First-principles data

Co2IrRuTa2Zn2 [P-4m2, #115]
functional: r2SCAN
net magnetization: 0.0 μB per atom

Laves phase Ni3SiTi2
functional: r2SCAN
net magnetization: 0.3 μB per atom

F7Fr3Pu [Cm, #8]
functional: r2SCAN+U
net magnetization: 0.4 μB per atom

Fe6Ge6Hf [P6/mmm, #191]
functional: r2SCAN
net magnetization: 0.0 μB per atom

BiSc5Sn2 [I4/mcm, #140]
functional: r2SCAN
net magnetization: 0.3 μB per atom

Br6CaCeNa [P-31c, #163]
functional: r2SCAN+U
net magnetization: 0.1 μB per atom

Cl6CrInV [P312, #149]
functional: r2SCAN+U+rVV10
net magnetization: 0.7 μB per atom

Cu6MnZn5 [Immm, #71]
functional: r2SCAN
net magnetization: 0.4 μB per atom

Br4CoLiNa [I-4, #82]
functional: r2SCAN+U+rVV10
net magnetization: 0.4 μB per atom

Al2CoCuIr2Zr2 [P-4m2, #115]
functional: r2SCAN
net magnetization: 0.0 μB per atom

Sr6Bi2AsSe [P21/c]
functional: r2SCAN+rVV10
net magnetization: 0.1 μB per atom

Ir2MgRuY3Zn2 [Amm2, #38]
functional: r2SCAN
net magnetization: 0.0 μB per atom